HfTa$_3$C$_2$As$_2$ [#156], (11$\bar{2}$0) slab, 8.3 Å thick | HSE06 | density of states within about 0.2 eV of the Fermi level: 0.336 states/eV per atom